ordered GaTe0.125Se0.875 (P3m1, No. 156) ([11-20] axis strained uniaxially by +1.5%) was studied in PET-OMat-S+D3(BJ) (machine-learned potential), where its elastic strain energy equals 1.306 meV atom⁻¹ and its tension-positive uniaxial stress equals 1.119 GPa.

Within GGA-PBEsol, Ru4Ir3 (R-3m, No. 166) is found to have a ΔE_f of 0.00 eV atom⁻¹.

TiSiO4 (C2, No. 5) (uniaxial ε_[001] = +4.5%, ε_⊥ = 0) was studied in r2SCAN meta-GGA, where its average distance from each atom to its closest neighbor equals 1.695 Å, its minimum first-shell distance around Si equals 1.613 Å and its maximum distance from Si to its first-shell neighbors equals 1.627 Å.

Sb4OSe4Te (Cm, No. 8) was studied in PBE+D3(BJ), where its ΔE_f equals -0.33 eV atom⁻¹.

InSe (I4/mcm) (-2% uniaxial strain along [001]) was studied in r2SCAN meta-GGA, where its cell parameter a equals 8.196 Å, its lattice constant c equals 6.686 Å, its ρ equals 5.732 g cm⁻³, its average distance from each atom to its closest neighbor equals 2.796 Å, its minimum first-shell distance around In equals 2.614 Å and its maximum distance from In to its first-shell neighbors equals 3.461 Å. Measurements on unstrained InSe (phase not stated) find a density of 5560 kg/m³.

PtAu (Pm-3m, No. 221) was studied in PBE+rVV10L (remark: doubtful), where its ΔE relative to the CuPt-type structure equals 92.62 meV atom⁻¹.

Within PET-OMAD-S (machine-learned potential), ZnSnN2 (P-6m2, No. 187) (remark: doubtful: it includes the strain energy of another functional's geometry) is found to have a ΔE_f of 0.70 eV atom⁻¹.

Within GGA-PBEsol, LiCaP (P-62m, No. 189) (remark: without LO-TO splitting) is found to have a highest Γ-point phonon frequency of 398 1/cm.